First-principles data

[r²SCAN] AlN6P2Ta [C2/c, No. 15]: crystallographic density Dx = 5.61 g/cm^3, E_compound − E_competing phases = -35 meV per atom, crystal binding energy relative to isolated atoms = 5.63 eV per atom
[r²SCAN+rVV10] HgNaO [I4/mmm, No. 139]: volume per atom = 17.4 Å³ per atom
[r²SCAN] KPaOF4 [P-1]: magnetic moment per atom = 0.00 Bohr magnetons per atom
[PBE] U2Ti [P6/mmm]: volume per atom = 18.5 Å³ per atom